Calculations on the Pt_Sn^0 defect in SnPt6Ti (P4/mmm, no. 123) (cell size N_atoms = 32) with optPBE-vdW yield a DOS within ~0.4 eV of EF of 0.595 states/eV per atom.

With HSE, we obtain for SnSi3C (Cm, no. 8) a DOS within ~0.4 eV of EF of 0.122 states/eV per atom.

With r²SCAN+rVV10, we obtain for Co4FeCuSe8 (I-4m2, no. 119) (remark: not the ground state) a DOS within ~0.4 eV of EF of 0.360 states/eV per atom, a degree of spin polarisation around EF of -13.40 % and a max. atomic spin moment ms of 3.283 μ_B.

Calculations on the Hf_Ca defect in AuCaBa3 (R-3m, no. 166) (site fraction 1/7) with OFR2 yield a DOS within ~0.4 eV of EF of 1.454 states/eV per atom.

Calculations on the V_Ge^0 defect (site 1 of 3) in RuPd3La2Ge4 (P-4m2, no. 115) (cell size N_atoms = 30) with HSE yield a DOS within ~0.4 eV of EF of 0.379 states/eV per atom.

With rVV10, we obtain for As substituting for Se (site 2 of 3) in V2Sn2S5Se3 (Pm) (1 in 6) (remark: doubtful: the cells may differ in a second way, such as a distortion that only some of them made, so their differences needn't come from the stated change) a DOS within ~0.4 eV of EF of 0.485 states/eV per atom and a degree of spin polarisation around EF of 40.37 %.

With HSE, we obtain for GaPdCoTi (I-4m2, no. 119) a DOS within ~0.4 eV of EF of 0.210 states/eV per atom.

Calculations on the Bi_As defect in ordered RhAs0.5Sb0.5 (P21/c, no. 14) (12.5% Bi-doped) with rev-vdW-DF2 yield a DOS within ~0.4 eV of EF of 0.529 states/eV per atom.

Calculations on HfCu2Rb2Te4 (C2/m, no. 12) with DFT-LDA yield a DOS within ~0.4 eV of EF of 0.147 states/eV per atom.

With DFT-LDA, we obtain for Ag6SnSb (P4/mmm) a DOS within ~0.4 eV of EF of 0.276 states/eV per atom.

With HSE12s, we obtain for the V_C^0 defect (next to 4 Ta and 1 Ti) in TiTa3C3Si (Cm, no. 8) (cell size N_atoms = 24) a DOS within ~0.4 eV of EF of 0.298 states/eV per atom.

Calculations on the As_Sn defect in SnFe3C (Pm-3m, no. 221) (site fraction 1/8) with SCAN+rVV10 yield a DOS within ~0.4 eV of EF of 0.756 states/eV per atom.

With r²SCAN+SOC, we obtain for In5ZnCa (P4/mmm, no. 123) a DOS within ~0.4 eV of EF of 0.387 states/eV per atom.

Calculations on Cu12IrNi (P-1, no. 2) with HSE yield a DOS within ~0.4 eV of EF of 0.347 states/eV per atom and a mixing energy relative to NiCu6 and IrCu6 in the C2/m structure of 0.829 meV per atom.

With HISS, we obtain for Ti substituting for Sc (next to 12 Al, 3 La and 1 Sc) in LaSc3Al8 (Cm) (1 in 9) a DOS within ~0.4 eV of EF of 0.411 states/eV per atom.

With HISS, we obtain for a neutral Co vacancy in ScCoP (Pnma) (24-atom cell) a DOS within ~0.4 eV of EF of 0.128 states/eV per atom, a degree of spin polarisation around EF of -46.86 %, a total spin magnetic moment of the cell of 6.952 μ_B and a max. atomic spin moment ms of 1.506 μ_B.

With GGA-PBEsol, we obtain for SnMoTi (I4/mmm, no. 139) a DOS within ~0.4 eV of EF of 0.799 states/eV per atom.

With MS-PBEl, we obtain for the V_Sc^0 defect (site 3 of 3) in ordered ScSe0.8S0.2 (Immm, no. 71) (cell size N_atoms = 30) a DOS within ~0.4 eV of EF of 0.536 states/eV per atom.

Calculations on Pt3SnSe8 (P-3m1, no. 164) with optB88-vdW yield a DOS within ~0.4 eV of EF of 0.169 states/eV per atom.

With optB88-vdW, we obtain for Cd substituting for Au in TiAu4Zn3 (P4/mmm) (1 in 16) a DOS within ~0.4 eV of EF of 0.517 states/eV per atom.

With mBEEF, we obtain for the Sb_Pt defect in Cu3Au-type Ni3Pt (site fraction 1/8) a DOS within ~0.4 eV of EF of 0.743 states/eV per atom, a degree of spin polarisation around EF of -60.16 %, a total spin magnetic moment of the cell of 21.81 μ_B and a max. atomic spin moment ms of 0.942 μ_B.

With GGA-PBEsol, we obtain for a neutral O interstitial in MnPd14Ag (P4/mmm) (32-atom cell) a DOS within ~0.4 eV of EF of 1.229 states/eV per atom, a degree of spin polarisation around EF of 4.68 %, a total spin magnetic moment of the cell of 10.27 μ_B and a max. atomic spin moment ms of 3.858 μ_B.

With r²SCAN, we obtain for the W_Cr defect (8-fold site) in Cr3Mo4 (I4/mmm, no. 139) (site fraction 1/15) a DOS within ~0.4 eV of EF of 0.717 states/eV per atom.

With HSE, we obtain for Sn2CoTa6 (P31m, no. 157) a DOS within ~0.4 eV of EF of 0.419 states/eV per atom.